PET-OMAD-S (machine-learned potential) run on zinc-blende BeS (space group F-43m) (remark: without LO-TO splitting) finished: highest zone-center phonon frequency = 574 cm⁻¹
HSE03 run on Al1 N2 Sc1 (space group P4/nmm), under biaxial strain of +2.4% in the (001) plane finished: computed band gap = 1.06 eV
r2SCAN run on body-centered cubic K finished: electron-phonon coupling constant λ = 0.099, electrons' mean free path at 300 K = 67.90 nm [experimental value: electron–phonon coupling constant = 0.11 (point-contact (transport-like) lambda, free-electron model, point-contact spectroscopy)]
HSE06@PBE run on NaCl-type CsF, under biaxial strain of -1% in the (001) plane finished: computed smallest direct gap = 7.675 eV
PBEsol run on AlB2-type YB2 (space group P6/mmm), (0001)-plane biaxial strain: -3.6%, cell clamped out of plane finished: resistivity at 300 K = 12.4 μΩ cm [experimental value: unstrained YB2 (P6/mmm): resistivity = 39 μΩ cm (298 K)]
r2SCAN run on C2 Hf1 Ta1 (space group P4/nmm) finished: elastic constant C33 = 653.8 GPa, elastic constant C44 = 204.5 GPa, Poisson's ratio (Hill average) = 0.194, longitudinal speed of sound in a polycrystal = 6.583 km/s, transverse speed of sound in a polycrystal = 4.055 km/s, elastic Debye temperature = 586.1 K
PBEsol run on Ag1 Cu2 Pt1 (space group I-4m2) finished: resistivity at 300 K = 3.4 μΩ cm
GLLB-SC run on Al2 B1 In1 N4 (space group P-42m) finished: mean electron effective mass = 0.28 electron masses